DFT results

an O vacancy with added F near the interface of Al2O3 on 4H-SiC(0001) (0.8 Å into the amorphous Al2O3 from interface 1, the Si face, (0001), of 4H-SiC against Al2O3) was studied in DFT-r2SCAN (remark: one site in one model; a lower structure may be missing; not checked against measurements), where its binding energy (positive if bound) relative to interstitial F 2.8 Å into the amorphous Al2O3 (Fermi level at the VBM of 4H-SiC) equals 2.68 eV.